Computed values

- Mg7In in C2/m, Ag substituting for In, 1 in 4: DFT-HSE06 substitution energy 0.2 eV
- Cu₉SbAs₂S₁₂ in I-42m, tetragonal, Ge-on-As substitution (GeAs), 1 in 4: r²SCAN+SOC (remark: doubtful: it includes the strain energy of another functional's geometry) substitution energy -1.2 eV
- Au₂In in I4/mmm, tetragonal, Ni-on-Au substitution (NiAu), 1 in 18: optPBE-vdW substitution energy 0.5 eV
- A15 V₃Pt, Pb-on-Pt substitution (Pb_Pt), 1 in 8: DFT-PBEsol substitution energy 2.8 eV
- Ca₂Pt₃CuAl₄ in C222, orthorhombic, Ga-on-Al substitution (GaAl) (site 1 of 3), 1 in 12: DFT-HSE06 substitution energy 0.3 eV
- MgMo₃S₄ in P-1, triclinic, Sc-on-Mg substitution (ScMg), 1 in 4: DFT-r2SCAN substitution energy -0.5 eV
- YIn₆GaN₈ in P-42m, tetragonal, Hg-on-In substitution (HgIn) (site 3 of 3), 1 in 12: mBEEF (remark: doubtful: it includes the strain energy of another functional's geometry) substitution energy 3.4 eV
- CuInGeO₄ in Cc, monoclinic, Cr-on-Ge substitution (CrGe), 1 in 4: DFT-r2SCAN (remark: doubtful) substitution energy -0.6 eV
- La₅Ru₂Sn in Fmmm, orthorhombic, Zr-on-La substitution (ZrLa) (4-fold site), 1 in 20: DFT-r2SCAN (remark: doubtful: it includes the strain energy of another functional's geometry) substitution energy 0.6 eV
- 1T-SiTe2 in P-3m1, Pb substituting for Si, 1 in 9: r²SCAN+D3(BJ) substitution energy 0.1 eV
- La₂AuIn₈ in P4/mmm, tetragonal, Pt-on-Au substitution (PtAu), 1 in 4: DFT-HSE06 substitution energy -1.3 eV
- WOCl₄ in I4, tetragonal, Ta-on-W substitution (TaW), 1 in 5: DFT-HSE06 (remark: doubtful: it includes the strain energy of another functional's geometry) substitution energy -0.8 eV
- TaNbGe in Pnma, orthorhombic, In-on-Ge substitution (InGe), 1 in 8: DFT-PBEsol substitution energy 2.1 eV
- BaMgAsF in P4/nmm, P substituting for As, 1 in 8: DFT-PBEsol substitution energy 0.0 eV
- Ba₂CaPt₇Al₂ in C2/m, monoclinic, Ga-on-Al substitution (GaAl), 1 in 6: DFT-HSE06 substitution energy 0.6 eV
- Ga4P3As in P2221, Te substituting for As, 1 in 4: BEEF-vdW (remark: doubtful: it includes the strain energy of another functional's geometry) substitution energy 1.2 eV